| formula | symmetry | system | method | remark | zirconium-91 principal hyperfine coupling (smallest in magnitude) [MHz] | intermediate-magnitude principal value of the ⁹¹Zr hyperfine tensor [MHz] | largest-magnitude principal value of the ⁹¹Zr hyperfine tensor [MHz] |
|---|---|---|---|---|---|---|---|
| monoclinic ZrO2 | P2_1/c | Ga on the Zr site adjacent to an O vacancy defect, charge +2, spin 1/2, on the O site with 3 Zr at a mean 2.09 Å, about C1 symmetry, nucleus: Zr with 7 O at 2.04 to 2.28 Å, 4.7 Å from the atom with the most spin | HSE | the isotropic part is numerically unsure by about 3 MHz; the isotropic part lacks core polarization | -1.71 | -1.73 | -5.59 |